Computed values

TiNb₂Mn₃ [P4/mmm], under uniaxial strain of +1% in the [100] direction | r2SCAN-L | magnetic moment per atom: 0.07 μB per atom
Ba₂V₃O₉ [P2₁] | BEEF-vdW | magnetic moment per atom: 0.07 μB per atom
Ni₅Ag [Cmmm], at the lattice parameters of Ni₅In | LDA | magnetic moment per atom: 0.44 μB per atom
VWS2Te2 [P3m1] | BEEF-vdW | magnetic moment per atom: 0.14 μB per atom
FeNi₃S₄ [P4̄3m] | optB88-vdW | magnetic moment per atom: 0.06 μB per atom
Cr₂Ru₃Ir₃ [Fmmm] | r²SCAN (remark: doubtful) | magnetic moment per atom: 0.21 μB per atom
Sc3FeO [Pm-3m], -1.5% biaxial strain in the (111) plane, other dimensions held | SOGGA11 | magnetic moment per atom: 0.22 μB per atom
NiFeSe2 [P-4m2] | HSE (remark: not the ground state) | magnetic moment per atom: 1.00 μB per atom
Fr₂MnI₅Cl [I4mm] | r²SCAN | magnetic moment per atom: 0.34 μB per atom
rutile vanadium dioxide | PBEsol+U | magnetic moment per atom: 0.33 μB per atom
oxygen [P4₂/mnm] | HSE06+D3(BJ) | magnetic moment per atom: 1.00 μB per atom
MoRhNi [P63/mmc] | HSE | magnetic moment per atom: 0.52 μB per atom
Co₄PdPt₃ [I4/mmm] | PBEsol+SOC | magnetic moment per atom: 1.11 μB per atom
MgFePt₂ [P4/mmm] | revTPSS | magnetic moment per atom: 0.89 μB per atom
V₂SSeTe₂ [R3m], at the lattice parameters of Zr₂SSeTe₂ | r2SCAN+rVV10 | magnetic moment per atom: 0.36 μB per atom
Sc₃VO₄Br₄ [Fmm2], at 1.5 gigapascals | DD-RSH-CAM | magnetic moment per atom: 0.17 μB per atom